Benchmark for Ta2Si (I4/mcm)

### Resistivity at 300 K
| source | value | notes |
|---|---|---|
| GGA-PBEsol | 37.07 μΩ cm | calculated |
| PBEsol+SOC | 40 μΩ cm | calculated |
| r²SCAN | 36 μΩ cm | calculated |
| the Boltzmann equation for a metal (on r²SCAN's electron-phonon coupling, with PBEsol's spin-orbit correction) | 39.43 μΩ cm | calculated |
| lab | 124 μΩ cm | 293 K |

### Density
| source | value | notes |
|---|---|---|
| LDA | 13.93 g/cm³ | calculated |
| r²SCAN | 13.48 g/cm³ | calculated |
| GGA-PBE | 13.28 g/cm³ | calculated |
| GGA-PBEsol | 13.63 g/cm³ | calculated |
| r²SCAN+rVV10 | 13.57 g/cm³ | calculated |
| lab | 13.54 g/cm³ | X-ray |
| lab | 13.554 g/cm³ | X-ray |
| lab | 13.5 g/cm³ | C16 |
| lab | 13.56 g/cm³ | Al2Cu type |

### Lattice constant c
| source | value | notes |
|---|---|---|
| GGA-PBEsol | 5.039 Å | calculated |
| LDA | 5.009 Å | calculated |
| GGA-PBE | 5.083 Å | calculated |
| r²SCAN | 5.048 Å | calculated |
| lab | 5.04 Å | CuAl2 type |
| lab | 5.039 Å | tetragonal |
| lab | 5.029 Å | tetragonal |
| lab | 5 Å | tetragonal |

### Band gap
| source | value | notes |
|---|---|---|
| LDA+SOC | 0.00 eV | calculated |
| WC | 0.00 eV | calculated |
| r²SCAN+SOC | 0.00 eV | calculated |
| vdW-DF3-opt1 | 0.00 eV | calculated |
| LDA | 0.00 eV | calculated |
| HSE03 | 0.00 eV | calculated |
| GGA-PBEsol | 0.00 eV | calculated |
| LDA (VWN) | 0.00 eV | calculated |
| optB86b-vdW | 0.00 eV | calculated |
| revPBE | 0.00 eV | calculated |
| HSE | 0.00 eV | calculated |
| r²SCAN | 0.00 eV | calculated |
| GGA-PBE | 0.00 eV | calculated |
| TPSS | 0.00 eV | calculated |
| lab | 0 eV | metallic, no gap |